Calculated properties

Calculations on BAl2PAs2 [P3m1, #156] with DFT (PBEsol) yield an enthalpy of formation of -0.2 eV atom⁻¹.
With DFT (r2SCAN), we obtain for cubic Laves phase Au2Na (remark: doubtful: it includes the strain energy of another functional's geometry) an enthalpy of formation of -0.4 eV atom⁻¹.
With DFT (PBE), we obtain for PdAuSn [I4/mmm] an enthalpy of formation of -0.3 eV atom⁻¹.
Calculations on L12 SnNi3 [Pm-3m, #221] with DFT (r2SCAN) yield an enthalpy of formation of -0.2 eV atom⁻¹. Experiment gives SnNi3 (LT, P63/mmc) a formation enthalpy of -99.6 kJ/mol (298 K, nominal composition Ni0.74Sn0.26, tin solution calorimetry).
Calculations on ScZr3 [Pm-3m, #221] with DFT (PBEsol) yield an enthalpy of formation of 0.0 eV atom⁻¹.
With DFT (LDA), we obtain for dihafnium silicide [I4/mcm, #140] an enthalpy of formation of -0.8 eV atom⁻¹. As measured, Hf2Si (I4/mcm) has a formation enthalpy of -190 kJ/mol, or -0.65 eV/atom (298 K).
With DFT (r2SCAN), we obtain for In4P3As [P-4m2, #115] (remark: doubtful: it includes the strain energy of another functional's geometry) an enthalpy of formation of -0.4 eV atom⁻¹.
Calculations on TaWTi2 [Fm-3m] with DFT (PBEsol) yield an enthalpy of formation of 0.1 eV atom⁻¹.
With PET-OMAD-S (machine-learned potential), we obtain for GaScN2 [R-3m, #166] an enthalpy of formation of -1.1 eV atom⁻¹.
With DFT (PBE), we obtain for MgSrGe [P-6m2, #187] an enthalpy of formation of -0.4 eV atom⁻¹.
With PET-MAD-S 1.6 (machine-learned potential), we obtain for Ti2CGe MAX phase [P63/mmc] an enthalpy of formation of -0.9 eV atom⁻¹.
Calculations on NiCu3 [P-6m2] with DFT (PBE) yield an enthalpy of formation of 0.0 eV atom⁻¹.
With DFT (PBEsol), we obtain for Ga2InPAs2 [I-4m2, #119] an enthalpy of formation of -0.3 eV atom⁻¹.
Calculations on CuIrW2 [Pmm2, #25] with DFT (r2SCAN) yield an enthalpy of formation of 0.0 eV atom⁻¹.
Calculations on InCuTi2 [I4/mmm, #139] with DFT (PBEsol) yield an enthalpy of formation of -0.1 eV atom⁻¹.
Calculations on CaCu5-type Cu5La with AM05 yield an enthalpy of formation of -0.1 eV atom⁻¹. Experiment gives it a formation enthalpy of -75.7 kJ/mol (298 K).